DFT results

DFT (LDA) predicts that BaPbAl₄S₈ (P422) (remark: doubtful: it includes the strain energy of another functional's geometry) has an energy of mixing from BaAl2S4 and PbAl2S4 in the P4/nbm structure of 4.645 meV/atom.